DFT results

elementary step Al(CH3CH(CH2)CH3)3* + CuCl* → Al(CH3CH(CH2)CH3)3Cl* + Cu* on the Al termination of θ-CuAl2(001); harmonic transition-state theory on r2SCAN+rVV10//rev-vdW-DF2 (remark: the same calculation in rev-vdW-DF2 missed its lab check on barriers; the surface itself rearranges; only an estimate, as no saddle converged; further bonds break past the saddle); log10 of the reverse rate constant in s⁻¹ at 300 °C, per site at unit coverages: 2.2
surface dissociation of adsorbed I2 to 2 adsorbed I atoms on the silicon-terminated (10-12) facet of TaSi2; harmonic transition-state theory on optB88-vdW//rev-vdW-DF2 (remark: the same calculation in rev-vdW-DF2 missed its lab check on barriers; the surface itself rearranges; the saddle is mainly another motion than the bond's breaking); log10 of the reverse rate constant in s⁻¹ at 300 °C, per site at unit coverages: -9.5
elementary step CH2CH* → CH2C* + H* on the Si-terminated (011) surface of PtSi (axes b < a < c); harmonic transition-state theory on rev-vdW-DF2 (remark: this method missed its lab check on barriers; the surface itself rearranges); log10 of the reverse rate constant in s⁻¹ at 300 °C, per site at unit coverages: 3.3
decomposition of chemisorbed or physisorbed AlF2I to surface-bound AlFI and F on Al/Ni-terminated NiAl(110); harmonic transition-state theory on r2SCAN+rVV10//rev-vdW-DF2 (remark: the same calculation in rev-vdW-DF2 missed its lab check on barriers); log10 of the reverse rate constant in s⁻¹ at 300 °C, per site at unit coverages: 12.7; common logarithm of the reaction probability per molecule striking the surface from the gas at 300 °C: 0.0